- orthorhombic LaAu<sub>7</sub>Zn<sub>5</sub> (Imm2, no. 44): r²SCAN mean Bader atomic volume of lanthanum 20.0 Å3, mean Bader atomic volume of gold 20.9 Å3, mean Bader atomic volume of zinc 12.2 Å3